Calculated properties

3/4-ML F-covered GaN(0001) (ML = one F per top Ga), ligand transfer F* + Hacac → acac* + HF, which hands acac to a top Ga atom (originally bonded to 3 N and 3 F), 1.40 nm² cell; r2SCAN+rVV10 (remark: other bonds change too; the polar slab has an unscreened field); oxygen-gallium distance in the transition-state geometry, for the bond that forms 1.89 angstrom; hydrogen-fluorine distance in the transition-state geometry, for the bond that forms 0.97 angstrom; hydrogen-oxygen distance in the transition-state geometry, for the bond that breaks 1.79 angstrom; lower bound for the TS imaginary mode (magnitude) 550 cm^-1